Computed values

compound; case; functional; remark; result
clean TiN (100) facet; "reaction [C4H7O2]* + Ru(tmm)(CO)3 → [C4H7O2]Ru(tmm)(CO)2* + CO (Ru(tmm)(CO)3 = tricarbonyl(trimethylenemethane)ruthenium) at a full inhibitor layer of butanoic acid (bound by nPrCOOH → C4H7O2* + ½ H2; 5.6 per nm²), less one molecule per cell,, slab cell with a surface area of 1.78 nm²"; optB88-vdW//r²SCAN+rVV10; "not checked against measurements; from a constrained structure, not a true saddle; its electronic state is in doubt"; ΔE‡ (from the adsorbed state) 4.60 eV
bare cubic TaN(100), distorted; "reaction RuCpEt(CO)2 → RuC9H10O2* (in which its C bonds to the surface's N; RuCpEt(CO)2 = dicarbonyl(cyclopentadienyl)(ethyl)ruthenium), slab cell with a surface area of 1.54 nm²"; rev-vdW-DF2//r²SCAN+rVV10; "r2SCAN+rVV10 missed its lab check on barriers; a structure isn't fully relaxed; its electronic state is in doubt; the ideal slab's distortion is peculiar to this cell"; "ΔE‡ (from the adsorbed state) 0.91 eV; saddle-point energy relative to the isolated reactants -1.62 eV"
amorphous HfO₂ with 6.7 OH per 100 Å² of surface; inhibitor layer of p-toluidine (bound by toluidine + OH* → C7H8N* + H2O), slab cell with a surface area of 1.19 nm²; HSE06-D3(BJ)//r²SCAN+rVV10; "r2SCAN+rVV10 missed its lab check on layers' densities and losses; one patch of a glass that a learned potential made"; stepwise reaction energy per added molecule for a coverage increase from 0 to 0.8 molecules/nm² 0.01 eV
amorphous MoO3 with 4.1 OH per nm² (a model of molybdenum's native oxide); "reaction O-H* + Ru(EtCp)2 → O-Ru(EtCp)* + EtCpH (Ru(EtCp)2 = bis(ethylcyclopentadienyl)ruthenium) at a full inhibitor layer of butylphosphonic acid (bound by BuPO3H2 + OH* → PC4H10O3* + H2O; 3.4 per nm²), less one molecule per cell,, 1.46 nm² cell"; r²SCAN+rVV10; "not checked against measurements; a spectator ligand has slipped on or left its metal; a structure isn't fully relaxed; one patch of a glass that a learned potential made; the reference layer relaxed to a lower form"; energy change of reaction from isolated reactants to adsorbed products 1.22 eV
bare Cu(111); tris(acetylacetonato)ruthenium adsorbed, 1.48 nm² cell; rev-vdW-DF2//r²SCAN+rVV10; "this method missed its lab check on desorption; a lower, reacted state exists"; molecular E_ads, negative for exothermic adsorption -0.52 eV
bare (0001) face of ruthenium; "reaction C5H14NSi* → CH2* + C4H12NSi* at a full inhibitor layer of (dimethylamino)trimethylsilane (bound by SiMe3(NMe2) → SiC5H14N* + ½ H2; 1.9 per nm²), slab cell with a surface area of 1.57 nm²"; transition-state theory on r²SCAN+rVV10; "this method missed its lab check on layers' densities and losses; a lower path may exist; the products may lie far above their lowest places; with estimated vibrations"; log10 of the reverse rate constant in s⁻¹ at 250 °C 8.2
bare Co(0001); tricarbonyl(1,3-cyclohexadiene)ruthenium adsorbed, 0.84 nm² cell, gas at 10 Pa; transition-state theory on r²SCAN+rVV10; -; log10(equilibrium coverage) of the molecularly adsorbed species at 250 °C, as a fraction of sites and with reactions neglected 0.0
bare (110) face of tungsten; "reaction C2F3O* + H2 → C2HF3O + H* at a full inhibitor layer of CF3COOH (bound by CF3COOH → C2OF3* + O* + ½ H2; 3.4 per nm²), supercell area 1.48 nm², p_gas = 10 Pa"; transition-state theory on rev-vdW-DF2//r²SCAN+rVV10; "r2SCAN+rVV10 missed its lab check on layers' densities and losses; the loss may only thin the layer"; "log10 of the net rate per site in s⁻¹ at 150 °C, ignoring competing reactions -13.3; log10 of the net rate per site in s⁻¹ at 250 °C, ignoring competing reactions -7.8; log10 of the net rate per site in s⁻¹ at 350 °C, ignoring competing reactions -5.2; log10 of the net rate per site in s⁻¹ at 450 °C, ignoring competing reactions -3.4"
bare noncrystalline Al₂O₃; "reaction Ru(tmm)(CO)3 → Ru(tmm)(CO)2* + CO (Ru(tmm)(CO)3 = tricarbonyl(trimethylenemethane)ruthenium) at a full inhibitor layer of aniline (bound by aniline → C6H6N* + H*; 2.7 per nm²), less one molecule per cell,, slab cell with a surface area of 1.11 nm²"; r²SCAN+rVV10; "an unconfirmed saddle; one patch of a glass that a learned potential made"; "Bader net atomic charge of the reacting O at the saddle point -1.65 e; Bader net atomic charge of the reacting Ru at the saddle point 0.87 e; Bader net atomic charge of the reacting C at the saddle point 1.17 e"
bare (111) face of iridium; "tricarbonyl(trimethylenemethane)ruthenium adsorbed on a full inhibitor layer of aniline (bound by aniline → aniline*; 1.3 per nm²), less one molecule per cell,, supercell area 1.59 nm², p_gas = 10 Pa"; transition-state theory on optB88-vdW//r²SCAN+rVV10; "not checked against measurements; with estimated vibrations"; log10(equilibrium coverage) of the molecularly adsorbed species at 250 °C, as a fraction of sites and with reactions neglected 0.0
hydroxylated m-ZrO₂(-111) at a bridging OH density of 4.5 per nm², functionalised by O-H* + MoOF₄ → O-MoOF₃* + HF; reaction MoOF3* + H2 → MoHOF2* + HF, slab cell with a surface area of 1.33 nm²; optB88-vdW//r²SCAN+rVV10; "not checked against measurements; the saddle may be that of another motion"; saddle-point energy relative to the isolated reactants 1.19 eV
β-Si3N4(0001) with 6.0 OH and 6.0 NH per nm², carrying the product of O-H* + Mo(NtBu)2(NMe2)2 → O-Mo(NtBu)2(NMe2)* + HNMe2; reaction Mo(NtBu)2(NMe2)* + H2 → MoH(NtBu)(NHtBu)(NMe2)*, slab cell with a surface area of 1.50 nm²; HSE06-D3(BJ)//r²SCAN+rVV10; "not checked against measurements; the precursor's own reaction is doubtful; the slab has a lower form"; energy change of reaction from isolated reactants to adsorbed products -0.07 eV
Si(100)-(2×1) surface with one NH₂ and one H per dimer and all NH₂ groups aligned on one side of the row; reaction N-H* + Hf(MeCp)2Me(OMe) → N-Hf(MeCp)2(OMe)* + CH4 (Hf(MeCp)2Me(OMe) = methoxo(methyl)bis(methylcyclopentadienyl)hafnium), slab cell with a surface area of 1.18 nm²; ωB97M-V//r²SCAN+rVV10; "r2SCAN+rVV10 missed its lab check on barriers; crowded by its periodic images"; ΔE‡ (from the adsorbed state) 1.22 eV
bare tetragonal W2N(001), of the β-Mo2N type versus amorphous SiO2 with 4.1 OH per nm²; initial uptake of tricarbonyl(trimethylenemethane)ruthenium with no inhibitor, precursor pressure of 10 Pa; transition-state theory on r²SCAN+rVV10 (no better than guessing on published processes); "this method missed its lab check on sticking probabilities; first steps on ideal surfaces, not a film's selectivity; one patch of a glass that a learned potential made; the reference surface relaxed to a lower form; the slab has a lower form; this approach missed its lab check on selectivity; uptake on W2N(001) may be too high"; base-10 logarithm of the W₂N(001)-to-SiO₂ uptake rate ratio at 150 °C 7.6
bare Cu(111) versus α-cristobalite SiO2(101) with 4.9 single silanols per nm²; initial uptake of tetrakis(ethylmethylamido)hafnium with no inhibitor, precursor pressure of 10 Pa; transition-state theory on rev-vdW-DF2//r²SCAN+rVV10 (no better than guessing on published processes); "this method missed its lab check on sticking probabilities; first steps on ideal surfaces, not a film's selectivity; this approach missed its lab check on selectivity; uptake on Cu(111) may be too high; uptake on hydroxylated cristobalite may be too high"; "log10 of the adsorption rate ratio Cu(111)/hydroxylated cristobalite at 150 °C 0.0; log10 of the adsorption rate ratio Cu(111)/hydroxylated cristobalite at 250 °C -0.4; log10 of the adsorption rate ratio Cu(111)/hydroxylated cristobalite at 350 °C -1.5"
dried amorphous SiO2, with strained, exposed Si and 1.4 free OH per nm²; "reaction O-H* + Ru(tmm)(CO)3 → O-Ru(CO)3(tmm·H)* (Ru(tmm)(CO)3 = tricarbonyl(trimethylenemethane)ruthenium) at a full inhibitor layer of (dimethylamino)trimethylsilane (bound by SiMe3(NMe2) → SiC3H9* + C2H6N*; 0.7 per nm²), 1.45 nm² cell, gas at 10 Pa"; transition-state theory on HSE06-D3(BJ)//r²SCAN+rVV10; "not checked against measurements; one patch of a glass that a learned potential made; the slab has a lower form; with estimated vibrations"; "Arrhenius activation energy of the reaction from the adsorbed state at 250 °C 1.20 eV; log10 of the surface reaction rate constant relative to the adsorbed state, k in s⁻¹, T = 250 °C 1.1; log10 of the reverse rate constant in s⁻¹ at 250 °C 1.8; log10 of the one-way (forward) rate per site in s⁻¹ at 250 °C, with no reverse reaction -5.9"
bare CoSi2(111), ending in a Si-Co-Si trilayer; reaction MoCl5 → MoCl4* + Cl*, 1.10 nm² cell, gas at 10 Pa; transition-state theory on rev-vdW-DF2//r²SCAN+rVV10; "this method missed its lab check on sticking probabilities; a lower, reacted state exists; the product can fall back, so it assumes a further step that takes 1 s"; "log10 of the net rate per site in s⁻¹ at 150 °C, ignoring competing reactions 2.3; log10 of the net rate per site in s⁻¹ at 250 °C, ignoring competing reactions 1.9; log10 of the net rate per site in s⁻¹ at 350 °C, ignoring competing reactions 1.6; log10 of the net rate per site in s⁻¹ at 450 °C, ignoring competing reactions 1.3"
clean NiAl (110) facet; "reaction C4H9S* → C4H9* + S* at a full inhibitor layer of butanethiol (bound by BuSH → C4H9S* + ½ H2; 6.5 per nm²), slab cell with a surface area of 0.92 nm²"; r²SCAN+rVV10; "this method missed its lab check on layers' densities and losses; the products may lie far above their lowest places"; ΔE_rxn to the adsorbed products 0.70 eV
H-covered Si₀.₅Ge₀.₅(100)-(2×1) in which both atoms of every dimer carry one H each; reaction Ge-H* + RuCp2 → Ge-Ru(C5H5)* + CpH (RuCp2 = bis(cyclopentadienyl)ruthenium), slab cell with a surface area of 1.22 nm²; rev-vdW-DF2//r²SCAN+rVV10; "r2SCAN+rVV10 missed its lab check on barriers; one random arrangement of the alloy"; "ΔE‡ (from the adsorbed state) 1.70 eV; saddle-point energy relative to the isolated reactants 1.18 eV"
bare (111) face of platinum; reaction Ru(dmpd)2 → Ru(dmpd)* + dmpd* (Ru(dmpd)2 = bis(2,4-dimethylpentadienyl)ruthenium), slab cell with a surface area of 1.07 nm²; rev-vdW-DF2//r²SCAN+rVV10; "r2SCAN+rVV10 missed its lab check on barriers; a higher saddle may lie on the way; an unconfirmed saddle; its electronic state is in doubt; the adsorbed molecule has a nearly broken bond"; ΔE‡ (from the adsorbed state) 1.63 eV
4H-SiC(0001):H (one Si–H bond per topmost Si); reaction Ru(tmm)(CO)3 → Ru(tmm)(CO)2* + CO (Ru(tmm)(CO)3 = tricarbonyl(trimethylenemethane)ruthenium), supercell area 0.98 nm², p_gas = 10 Pa; transition-state theory on ωB97M-V//r²SCAN+rVV10; "r2SCAN+rVV10 missed its lab check on sticking probabilities; on the hexagonally stacked one of this polytype's two terraces"; "Arrhenius activation energy of the reaction from the adsorbed state at 250 °C 2.06 eV; log10 of the surface reaction rate constant relative to the adsorbed state, k in s⁻¹, T = 250 °C -5.8; log10 of the reverse rate constant in s⁻¹ at 250 °C 1.8; log10 of the fraction of impinging molecules that react at 250 °C -19.5"
bare (110) face of molybdenum; "MoO2Cl2 adsorbed on a full inhibitor layer of benzoic acid (bound by PhCOOH → C7H5O2* + ½ H2; 2.0 per nm²), supercell area 1.54 nm², p_gas = 10 Pa"; transition-state theory on optB88-vdW//r²SCAN+rVV10; "not checked against measurements; with estimated vibrations"; log10(equilibrium coverage) of the molecularly adsorbed species at 400 °C, as a fraction of sites and with reactions neglected -0.7
amorphous Ta2O5 with 4.7 OH per nm², carrying the product of O-H* + Ru(acac)2(CO)2 → O-Ru(acac)(CO)2* + Hacac; H2 adsorbed, slab cell with a surface area of 1.27 nm²; r²SCAN+rVV10; "one patch of a glass that a learned potential made; the precursor's own reaction is doubtful; the reference surface relaxed to a lower form; the slab has a lower form"; "Δμ_z of the cell on adsorption, with z along the outward normal and positive meaning positive end outward 0.01 e Å; zero-point energy correction to the adsorption energy 0.04 eV; adsorption entropy from harmonic vibrational frequencies at 250 °C and 1 bar -65 J/(mol K)"
wurtzite-structure (B4) CoO(0001) with 5.7 bridging OH per nm², standing in for the native oxide of cobalt; reaction O-H* + HfCp(NMe2)3 → O-Hf(C5H5)(NMe2)2* + HNMe2 (HfCp(NMe2)3 = (cyclopentadienyl)tris(dimethylamido)hafnium), supercell area 1.40 nm², p_gas = 10 Pa; transition-state theory on rev-vdW-DF2//r²SCAN+rVV10; "this method missed its lab check on sticking probabilities; an upper limit; no saddle was found; this method nearly closes the oxide's gap"; log10 of the fraction of impinging molecules that react at 250 °C 0.0